First-principles data

At the r²SCAN+rVV10 level, anatase TiO2 ((112) film at +2% biaxial strain, space group C2/c) (remark: not checked against measurements) shows an average bond length at the Ti sites of 1.954 Å, a shortest Ti–ligand distance of 1.936 Å, a Ti-site ECoN of 6, a maximum displacement d_max of Ti from its ideal site of 0.04 Å and a maximum displacement d_max of O from its ideal site of 0.04 Å.